First-principles data

We ran LAK on r2SCAN geometries on BP (F-43m) with Ge on 3.12% of the B sites (1.3×10²¹ cm⁻³) (periodic array of neutral dopants, at the undoped r2SCAN lattice, no spin-orbit coupling) (remark: the same calculation in HSE06 missed its lab check) and found that its calculated Δ(EC − EV) on doping for the host-like band edges is -0.098 eV.

When the reaction SiH4* + Cl* → SiH3* + HCl* on Ru/Si-terminated CsCl-type RuSi(110) precovered with 7.2 Cl per nm² (0.97 nm² cell) is calculated with optB88-vdW//rev-vdW-DF2 (remark: not checked against measurements; the surface itself rearranges; the layer rearranges into a higher form than its reference, and a lower one may exist; an adsorbed state may be short-lived), the ΔE_rxn (species adsorbed separately) is 0.23 eV.

When the Fe_Ga–In_Ga complex in gallium(III) nitride (μ_tot(q = +1) = 4 μB, μ_tot(q = 0) = 5 μB) is calculated with DD-r2SCAN (remark: such values missed their lab check), the vertical emission energy for radiative electron capture at charge state +1 is 3.09 eV and the vertical excitation energy from the VBM to the defect level, initial charge state +1 is 0.60 eV.

We ran GGA-PBEsol on a single quintuple layer of In2Se2Te in the α-In2Se3 type with Se-In-Te-In-Se atomic sheets from the bottom (relaxed from a polar start, tetrahedral metal below and octahedral metal above) (remark: not checked against measurements; another form is lower than the polar one) and found that its in-plane lattice constant is 4.094 angstrom.

We ran HSE06 on Ca_Al in rhombohedral lanthanum aluminum oxide (remark: a charge may not be stable; not checked against measurements) and found that its ZPL energy for electron capture by the 0 charge state is 4.90 eV, its dFC (electron capture, initial charge state 0) is 1.46 eV, its mean energy of the phonons coupled to electron capture by a center of charge 0 is 64 meV, its lower bound on the Huang–Rhys factor S for electron capture in charge state 0 is 22.8, its classical energy barrier to non-radiative electron capture by the defect in charge state 0 is 2.04 eV and its emission maximum assuming radiative electron capture by a center of charge 0 is 3.45 eV.

We ran PBEsol ΔSCF on r2SCAN+rVV10 geometries on a surface Ga atom (bonded to 5 O; 1.7 Å below the adsorbate-free surface's top heavy atom) beside reacted TaCl5 (split into Cl4Ta (on Ga and O) and Cl (on Ga)) on bare β-Ga2O3 (010) surface (surface concentration Γ = 0.73 nm⁻²) (remark: its lab check passed, but had no case like this; the surface is metastable, as it has a lower form; other products may be lower) and found that its ΔBE(Ga 2p3/2) vs. the substrate peak is 0.40 eV.

When the etch step H(g) → H (on the site's neighbour Si), with the surface's Si-Si parted (the first reaction of H• near the Ge-Si back bond of (*Ge)(*Si)(*SiH)GeH) on Si0.5Ge0.5(100)-(2×1), with one H on each dimer atom (near the site: one Si that starts bonded to Si at 2.34, Si at 2.36, Si at 2.39 and Ge at 2.40 Å, 1.22 nm² cell) is calculated with RPBE//r2SCAN+rVV10 (remark: not checked against measurements; one random arrangement of the alloy), the product energy minus the sum of the isolated reactant energies is -0.86 eV.

When a free-standing 0.4 nm thick (11-20) film of Ni2Al3 (P-3m1) (2 atomic layers, 300 K, current along [1-100]) is calculated with r²SCAN (remark: not checked against measurements), the ballistic conductance per unit width G/W is 5.69 G₀/nm, the ballistic Landauer conductance per cross-sectional area G/A is 1.10 ×10¹⁵ S/m², the ratio of ballistic conductance per cross-sectional area to that of the bulk is 1.92 and the conductivity ratio σ/σ_bulk assuming equal, constant relaxation times is 1.29.